[r2SCAN] Ti6Ge2Si (space group P-62m): 400–700 nm absorption cross section per volume of a sphere in water in the small-particle limit = 14 μm²/μm³, 700–1350 nm absorption cross section per volume of a sphere in water in the small-particle limit = 4.2 μm²/μm³
[r²SCAN+rVV10 shifted to the HSE06 gap] CH3NH3C4H5O6 (space group P1): direct optical absorption onset E_onset at 1 μm⁻¹ = 6.30 eV, computed absorption onset energy minus bandgap = 0.19 eV, direct optical absorption onset E_onset at 10 μm⁻¹ = 6.31 eV, direct absorption coefficient at 589 nm = 0.00 per μm, η_max of an ideal 0.5 μm thick solar cell (direct transitions only) = 0.0 %
[r2SCAN] Ti2MoPt (space group Fm-3m): volume per atom = 15.3 Å³/atom
[r2SCAN] Ag2SnSiS4 (space group Pmn21), 119Sn Mössbauer spectrum: isomeric shift of Sn referred to CaSnO3 or SnO2 = 3.62 mm/s, QS(Sn) = 0.92 mm/s, electric field gradient V_zz at Sn = -11.1 ×10²¹ V/m², EFG asymmetry (Sn) = 0.00
[r²SCAN+U shifted to the HSE06 gap] Ti2NbO6 (space group P-31m): long-wavelength refractive index = 2.92, high-frequency dielectric constant ε_∞ = 8.55, index of refraction n for 589 nm light = 2.44, static electronic birefringence = 0.845, Δn at 589 nm = 0.384, direct optical absorption onset E_onset at 1 μm⁻¹ = 1.15 eV
[r2SCAN] WNi6Zn (space group P4/mmm): mean Bader effective charge Q_B of W = 0.87 e, mean Bader effective charge Q_B of Ni = -0.20 e, mean Bader effective charge Q_B of Zn = 0.31 e
[r2SCAN] SrCa3Au (space group P21/m): T_vis of a 10 nm film = 57 %, energy width ΔE of the hyperbolic window = 0.00 eV, average imaginary part of the interband relative permittivity (800–2500 nm) = 31
[r2SCAN] BaPdZnAl (space group R3m): mean Bader effective charge Q_B of Ba = 1.18 e, mean Bader effective charge Q_B of Pd = -1.87 e, mean Bader effective charge Q_B of Zn = -0.32 e, mean Bader effective charge Q_B of Al = 1.01 e
[r²SCAN+rVV10] Ag2GeTe2Se (space group Cmc21): electron effective mass m_e* along the c direction = 0.059 m₀, electron effective mass along a = 0.12 m₀, electron mass parallel to the b-axis = 0.13 m₀
[r2SCAN] SrLa2MgRu (space group P4/mmm): Re(ε) at 633 nm = -4.1, ε_2 at 633 nm = 14
[r2SCAN] Zr4IrN2 (space group Cmcm): 400–700 nm absorption cross section per volume of a sphere in water in the small-particle limit = 18 μm²/μm³, 700–1350 nm absorption cross section per volume of a sphere in water in the small-particle limit = 4.5 μm²/μm³
[r2SCAN] Sr2YPdO6 (space group P21/c): magnetisation μ_0M = 0.085 T, Fermi-level spin polarization = -99 %
[r²SCAN+U+rVV10] Cs3RbCo2Cl8 (space group P-3m1): basal-plane hole effective mass = 20 m₀
[r2SCAN] ZrPt2Cu (space group Pmmn): mean Bader effective charge Q_B of Zr = 1.87 e, mean Bader effective charge Q_B of Pt = -0.97 e, mean Bader effective charge Q_B of Cu = 0.07 e
[r2SCAN] Fr2ThF6 (space group Immm): formation energy from the elements = -3.80 eV atom⁻¹
[r2SCAN] SrCaZnGa (space group Amm2): Sr 4d contribution to N(E_F) in states per eV per Sr atom = 0.86, Ca 3d contribution to N(E_F) in states per eV per Ca atom = 0.51, Zn 3d contribution to N(E_F) in states per eV per Zn atom = 0.009, Ga 4s contribution to N(E_F) in states per eV per Ga atom = 0.016, Ga 4p contribution to N(E_F) in states per eV per Ga atom = 0.96
[r²SCAN+rVV10 shifted to the HSE06 gap] PbBi2Po4 (space group R-3m): n(E ⊥ c) at 589 nm = 2.87, real part of the refractive index for E ∥ c at 589 nm = 3.79
[r2SCAN] RbAu4Ga4 (space group I4/m): ⟨V_Bader⟩(Rb) = 27.0 Å^3, ⟨V_Bader⟩(Au) = 27.0 Å^3, ⟨V_Bader⟩(Ga) = 14.8 Å^3
[r²SCAN+rVV10] KLiI2 (space group Cmcm): ⟨V_Bader⟩(K) = 23.3 Å^3, ⟨V_Bader⟩(Li) = 4.1 Å^3, ⟨V_Bader⟩(I) = 59.2 Å^3
[r2SCAN] Co6RhPt (space group P4/mmm): magnetic moment = 1.66 μB per atom
[r2SCAN] La3AgZn3 (space group Imm2): 3d orbital population per Zn atom (occupied states) = 9.9, occupied Zn 3d band center relative to the Fermi level = -7.26 eV
[r²SCAN shifted to the HSE06 gap] Ca3In2O6 (space group Pmc21): a-axis refractive index at 589 nm = 1.97, n (E ∥ b, λ = 589 nm) = 1.95, real part of the refractive index for E ∥ c at 589 nm = 1.94
[r2SCAN] CaPd6Sn6 (space group Immm): electric field gradient V_zz at Ca = -1.48 ×10²¹ V/m², EFG asymmetry (Ca) = 0.16, magnitude of the Ca quadrupole coupling constant = 1.46 MHz, max. NQR freq. (Ca) = 0.311 MHz
[r2SCAN] Ca3PdGa3Si2 (space group P-62m): unscreened free-carrier plasma energy ħω_p = 3.47 eV, lowest principal unscreened plasma frequency = 2.88 eV, lowest bulk plasmon energy = 13.68 eV, solar absorptance of an opaque sample = 45 %, T_vis of a 10 nm film = 18 %, energy width ΔE of the hyperbolic window = 0.00 eV